r2SCAN gives ordered Ba₀.₅Ca₀.₅HfO₃ (I4̄2m, no. 121) an atomic volume of 13.6 A^3/atom. PBEsol predicts that ordered ZnSe₀.₂Te₀.₈ (Imm2, no. 44) (+0.75% (001) biaxial strain) has an E_strained − E_unstrained of 0.478 meV per atom and a half-trace of the in-plane stress tensor (compression negative) of 0.506 GPa.